{"formula": "intermetallic Ti6Co5Ir", "sg": "Immm", "xc": "DFT-r2SCAN", "Drude plasma energy ħΩ_p [eV]": 3.49, "vF,rms [×10⁵ m/s]": 3.27, "figure of merit ρ0λ [×10⁻¹⁶ Ω m²]": 14.2, "ωp,min [eV]": 3.32, "Drude plasma energy (maximum over directions) [eV]": 3.68, "best-axis ρλ [×10⁻¹⁶ Ω m²]": 12.5}
{"formula": "ordered LaIn0.5Al0.5", "sg": "Imm2", "xc": "DFT-r2SCAN", "Drude plasma energy ħΩ_p [eV]": 3.58, "vF,rms [×10⁵ m/s]": 5.85, "figure of merit ρ0λ [×10⁻¹⁶ Ω m²]": 23.2, "ωp,min [eV]": 3.36, "Drude plasma energy (maximum over directions) [eV]": 3.86, "best-axis ρλ [×10⁻¹⁶ Ω m²]": 22.4}
{"formula": "Y3Ag4Si4", "sg": "Immm", "xc": "DFT-r2SCAN", "Drude plasma energy ħΩ_p [eV]": 3.37, "vF,rms [×10⁵ m/s]": 4.73, "figure of merit ρ0λ [×10⁻¹⁶ Ω m²]": 22.4, "ωp,min [eV]": 2.32, "Drude plasma energy (maximum over directions) [eV]": 3.91, "best-axis ρλ [×10⁻¹⁶ Ω m²]": 16.5}
{"formula": "strontium calcium plutonium selenide SrCa2PuSe4", "sg": "P2/m", "xc": "r²SCAN+rVV10", "Drude plasma energy ħΩ_p [eV]": 1.54, "vF,rms [×10⁵ m/s]": 3.23, "figure of merit ρ0λ [×10⁻¹⁶ Ω m²]": 76.1, "ωp,min [eV]": 1.40, "Drude plasma energy (maximum over directions) [eV]": 1.61, "best-axis ρλ [×10⁻¹⁶ Ω m²]": 67.6}
{"formula": "calcium osmium silicide CaOsSi", "sg": "P4/nmm", "xc": "DFT-r2SCAN", "Drude plasma energy ħΩ_p [eV]": 2.48, "vF,rms [×10⁵ m/s]": 3.52, "figure of merit ρ0λ [×10⁻¹⁶ Ω m²]": 29.5, "ωp,min [eV]": 1.11, "Drude plasma energy (maximum over directions) [eV]": 2.93, "best-axis ρλ [×10⁻¹⁶ Ω m²]": 21.5}
{"formula": "hafnium manganese silicide HfMnSi", "sg": "P-62m", "xc": "DFT-r2SCAN", "Drude plasma energy ħΩ_p [eV]": 2.16, "vF,rms [×10⁵ m/s]": 2.82, "figure of merit ρ0λ [×10⁻¹⁶ Ω m²]": 34.3, "ωp,min [eV]": 1.54, "Drude plasma energy (maximum over directions) [eV]": 3.04, "best-axis ρλ [×10⁻¹⁶ Ω m²]": 18.6}
{"formula": "lanthanum aluminum germanide La5Al2Ge", "sg": "I4/mcm", "xc": "DFT-r2SCAN", "Drude plasma energy ħΩ_p [eV]": 1.93, "vF,rms [×10⁵ m/s]": 2.34, "figure of merit ρ0λ [×10⁻¹⁶ Ω m²]": 33.4, "ωp,min [eV]": 1.63, "Drude plasma energy (maximum over directions) [eV]": 2.42, "best-axis ρλ [×10⁻¹⁶ Ω m²]": 22.9}
{"formula": "intermetallic Y8SnBi5", "sg": "I-4", "xc": "r²SCAN+rVV10", "Drude plasma energy ħΩ_p [eV]": 1.61, "vF,rms [×10⁵ m/s]": 2.58, "figure of merit ρ0λ [×10⁻¹⁶ Ω m²]": 52.3, "ωp,min [eV]": 1.56, "Drude plasma energy (maximum over directions) [eV]": 1.64, "best-axis ρλ [×10⁻¹⁶ Ω m²]": 50.6}
{"formula": "lanthanum rhodium palladium antimonide LaRhPdSb2", "sg": "P4/nmm", "xc": "DFT-r2SCAN", "Drude plasma energy ħΩ_p [eV]": 4.17, "vF,rms [×10⁵ m/s]": 5.92, "figure of merit ρ0λ [×10⁻¹⁶ Ω m²]": 18.2, "ωp,min [eV]": 2.73, "Drude plasma energy (maximum over directions) [eV]": 4.72, "best-axis ρλ [×10⁻¹⁶ Ω m²]": 14.4}
{"formula": "Sc4ZnC2Bi", "sg": "P-6m2", "xc": "DFT-r2SCAN", "Drude plasma energy ħΩ_p [eV]": 3.60, "vF,rms [×10⁵ m/s]": 4.56, "figure of merit ρ0λ [×10⁻¹⁶ Ω m²]": 23.2, "ωp,min [eV]": 0.53, "Drude plasma energy (maximum over directions) [eV]": 4.39, "best-axis ρλ [×10⁻¹⁶ Ω m²]": 15.8}
{"formula": "francium sodium cadmium fluoride Fr2NaCdF6", "sg": "Fm-3m", "xc": "DFT-r2SCAN", "Drude plasma energy ħΩ_p [eV]": 0.68, "vF,rms [×10⁵ m/s]": 0.64, "figure of merit ρ0λ [×10⁻¹⁶ Ω m²]": 79.7, "spin polarisation of the current [%]": -100}
{"formula": "Y2Cu3Ga6", "sg": "P-62m", "xc": "DFT-r2SCAN", "Drude plasma energy ħΩ_p [eV]": 4.07, "vF,rms [×10⁵ m/s]": 4.66, "figure of merit ρ0λ [×10⁻¹⁶ Ω m²]": 15.6, "ωp,min [eV]": 3.34, "Drude plasma energy (maximum over directions) [eV]": 5.22, "best-axis ρλ [×10⁻¹⁶ Ω m²]": 8.77}